Simulation summary

At the r2SCAN level, Zn at the Ir Σ11 (113) symmetric tilt GB with [1-10] tilt axis (fcc) (solute at the most compressed Ir site of the GB, 1 atom per 0.86 nm²) (remark: this method missed its lab check) shows an impurity segregation energy with respect to the substitutional position in bulk Ir (negative = attractive) of -0.03 eV. At the transition-state theory on CCSD(T)//PBE0-D3(BJ) level, the gas-phase reaction Ge(Me-amd)2 + H2O → Ge(OH)(Me-amd) + HMe-amd (Me-amd: N,N'-dimethylacetamidinato) (remark: not checked against measurements; the barrier from the reactants' complex may be much higher) shows a log10(k<sub>obs</sub>/s⁻¹) under pseudo-first-order conditions, 100 Pa co-reactant, 200 °C of -2.9, a log10(k<sub>obs</sub>/s⁻¹) under pseudo-first-order conditions, 100 Pa co-reactant, 300 °C of -2.0 and a log10(k<sub>obs</sub>/s⁻¹) under pseudo-first-order conditions, 100 Pa co-reactant, 400 °C of -1.3. At the HSE06-D3(BJ)//r²SCAN+rVV10 level, the etch step (*Si)2SnF2 + F2(g) → (*Si)SnF3 + *SiF (F2 breaking the Sn-Si back bond; once the site has reacted with 1 F2; Sn in place of the reacting Si atom) on silicon (100) surface in the 2×1 reconstruction with one fluorine atom at each end of every dimer (periodic slab with a lateral area of 1.18 nm²) (remark: its k-points omit Γ, so the gap may be too wide) shows a calculated E<sub>g</sub> of the thin slab before reaction, surface states included of 1.85 eV, a HOMO level of the slab before the etch step (E<sub>vac</sub> = 0) of -7.28 eV, an energy of the lowest unoccupied state of the initial slab, referenced to vacuum of -5.43 eV, a calculated E<sub>g</sub> (thin slab with surface states, after the step, any gaseous product desorbed) of 2.07 eV, a highest occupied energy level of the slab relative to vacuum after the reaction step and removal of any gaseous product of -7.49 eV and a lowest unoccupied energy level of the slab relative to vacuum after the reaction step and removal of any gaseous product of -5.42 eV. According to collision-limit rate theory on ωB97M-V//ωB97X-D3(BJ), the vapor-phase ligand metathesis of ScBr<sub>3</sub> with AlI<sub>3</sub> giving ScBr<sub>2</sub>I and AlBrI<sub>2</sub> (remark: not checked against measurements; no saddle was found, and the real rate may be far lower; the pair may be trapped as a complex) has a log10 of an upper limit on the rate constant (cm³ molecule⁻¹ s⁻¹) at 100 °C in the high-pressure limit of -9.9, a log10 of an upper limit on the rate constant (cm³ molecule⁻¹ s⁻¹) at 200 °C in the high-pressure limit of -9.8, a log10 of an upper limit on the rate constant (cm³ molecule⁻¹ s⁻¹) at 300 °C in the high-pressure limit of -9.8 and a log10 of an upper limit on the rate constant (cm³ molecule⁻¹ s⁻¹) at 400 °C in the high-pressure limit of -9.7. According to RPBE-D3//r²SCAN+rVV10, H<sub>2</sub>O<sub>2</sub> adsorption on isolated single-layer h-BN without a substrate (0.74 intact molecules per nm²) (remark: not checked against measurements) has an adsorption energy (negative if bound) of -0.19 eV. According to ωB97M-V//ωB97X-D3(BJ), the gas-phase dissociation ZnCpCl⁺ (rearranged) → ZnCl + Cp⁺ (remark: not checked against measurements) has a fragmentation energy at 0 K of 2.69 eV. At the transition-state theory on r²SCAN+rVV10 (no better than guessing on published processes) level, the initial uptake of MoCl5 after the inhibitor dichlorodimethylsilane (100 Pa; a full layer wherever it stays) on bare TiN(100) versus amorphous SiO2 with 4.1 OH per nm² (precursor at 10 Pa) (remark: this method missed its lab check on sticking probabilities; first steps on ideal surfaces, not a film's selectivity; one patch of a glass that a learned potential made; the slab has a lower form; this approach missed its lab check on selectivity; uptake on SiO2 may be too low; uptake on TiN(100) may be too high) shows a log10 of the uptake rate on TiN(100) over that on SiO<sub>2</sub> at 250 °C of 1.0 and a log10 of the uptake rate on TiN(100) over that on SiO<sub>2</sub> at 400 °C of 1.8. At the ωB97M-V//r²SCAN+rVV10 level, the reaction Ga* + HCOOH(g) → Ga(HCOO)* + H* (on O) at a top Ga atom (originally bonded to 3 O) on bare β-Ga2O3(010) (1.37 nm² cell) (remark: not checked against measurements; the surface is metastable, as it has a lower form) shows a ΔE of ligand uptake of -3.49 eV. At the HSE06 on r²SCAN geometries level, an O atom (bonded to 2 In, 1 Ga and 1 Zn; 2.81 Å from the defect) at an O vacancy holding two H (charge 0; as two H on metals; the missing O was bonded to 1 In, 1 Ga and 2 Zn; nearest metals Ga at 1.9 Å, Zn at 2.1 Å, Zn at 2.1 Å, In at 2.4 Å and Zn at 3.3 Å) in amorphous multicomponent oxide with In, Ga and Zn cations in a mole ratio of 2:1:3 (remark: such values missed their lab check; a learned potential made the glass) shows an oxygen-17 quadrupolar coupling C_Q of 3.20 MHz. At the ωB97M-V/SMD//B3LYP-D4 level, the aqueous cleavage of the Si-O bond of SiF3-OGe(OH)3 (a cluster model of SiGe's oxide) by F⁻ (3 further explicit waters, etchant at 1 mol/L, associative path) (remark: this method missed its lab check) shows a free energy of the pre-reaction complex with respect to the isolated reactants at 25 °C of 13.6 kJ mol⁻¹, a ΔG(INT1, adduct) at 25 °C relative to separated reactants of -41.8 kJ mol⁻¹, a G<sub>rel</sub>(TS2) at 25 °C (Si–O bond making, isolated reactants = 0) of -22.4 kJ mol⁻¹, a relative Gibbs energy of the adduct INT2 (25 °C, separated reactants as zero) of -30.8 kJ mol⁻¹, a relative free energy of TS3 (3 H transfers, 25 °C, isolated reactants = 0) of -1.4 kJ mol⁻¹ and a G(INT3, adduct) − G(separated reactants) at 25 °C of -14.4 kJ mol⁻¹. At the scalar-relativistic r²SCAN level, a free pair of neutral fluorine and tantalum atoms (spin-polarized (unrestricted), lowest state found) (remark: spin-contaminated, so the true ground state's may differ) shows a N↑ − N↓ at 1.5 Å separation of 0.00. According to harmonic transition-state theory on rev-vdW-DF2, Cl loss from SiCl<sub>3</sub>N(CH<sub>3</sub>)<sub>2</sub>* to give SiCl<sub>2</sub>N(CH<sub>3</sub>)<sub>2</sub>* and Cl* on Si-terminated C49-TiSi<sub>2</sub>(021) (a axis shortest, b axis longest) (remark: this method missed its lab check on barriers) has a 200 °C forward rate constant, log10(k/s⁻¹) of 4.5, a 300 °C forward rate constant, log10(k/s⁻¹) of 5.7, a 400 °C forward rate constant, log10(k/s⁻¹) of 6.6, a log10 of the reverse rate constant in s⁻¹ at 300 °C, per site at unit coverages of -2.6 and a reactive sticking coefficient at 300 °C (log10) of -6.4.